First-principles data

DFT-PBE gives Ti2CN in P-1 a N(E) within ~0.4 eV of E$_F$ of 0.309 states/eV per atom.
DFT (r2SCAN) gives BiRuO$_3$ in R3c (remark: doubtful) a N(E) within ~0.4 eV of E$_F$ of 0.587 states/eV per atom.
vdW-DF gives B substituting for C (next to 4 Nb and 2 Ta) in TaNbC2 in P4/mmm (1 in 16) a N(E) within ~0.4 eV of E$_F$ of 0.347 states/eV per atom.
DFT-PBE gives a sheet of TaSn$_2$SSe$_5$ a N(E) within ~0.4 eV of E$_F$ of 0.241 states/eV per atom.
DFT-PBEsol predicts that ordered W$_{0.25}$Mo$_{0.75}$N in P-6m2 has a N(E) within ~0.4 eV of E$_F$ of 0.388 states/eV per atom.
DFT-PBE predicts that RuCoAl2 in Fm-3m (remark: doubtful) has a N(E) within ~0.4 eV of E$_F$ of 0.516 states/eV per atom.
DFT-PBEsol predicts that a neutral cobalt vacancy defect in TaMoCo$_4$ in F-43m (supercell size: 24 atoms) (remark: doubtful) has a N(E) within ~0.4 eV of E$_F$ of 1.566 states/eV per atom, a spin polarization near E$_F$ of -1.93 %, a total spin moment m$_s$ of the cell of 1.305 Bohr magnetons and a largest local spin magnetic moment μ$_{spin}$ of 0.724 Bohr magnetons.
GFN1-xTB (tight binding) predicts that a hafnium dopant on a titanium site in a sheet of TiSe$_2$ (with 8.33% hafnium) has a N(E) within ~0.4 eV of E$_F$ of 0.951 states/eV per atom.